According to a learned potential, on a structure that the potential relaxed and DFT didn't, ZnBiO2Cl in P4mm, No. 99 has a volume after relaxation with a machine-learning interatomic potential instead of DFT of 17.55 Å³ per atom, an energy of formation ΔEf from a machine-learned interatomic potential at the geometry optimized with that potential rather than DFT of -1.475 eV atom⁻¹ and an energy relative to competing phases from a machine-learning potential, on a geometry optimized with the potential but not with DFT of 26 meV per atom.
According to PBEsol+DMFT at 600 K, clinopyroxene MnSrGe2O6 (double counting: following, kelvin: 600) has a percentage of magnetic-ion-derived states at the poorer edge of the DMFT gap Eg, reported as 0 if Eg is zero or set by a wide band of 0.0 % and a DMFT lasting moment m averaged over the Mn sites of 4.8 μ_B.